Calculations on ordered Cs0.5K0.5RbZrF6 (space group P3m1, trigonal) with PET-MAD-S 1.6 (machine-learned potential) yield an E_form of -3.70 eV per atom.